Computed values

Compound, Space group, Case, Theory, Energy relative to the unstrained cell [meV/atom], "Mean in-plane stress, positive in tension [GPa]"
ordered Sn0.5Si0.5O2, C2, (001) in-plane biaxial strain of -1%, MACE-MPA-0 (machine-learned potential), 0.649, -0.558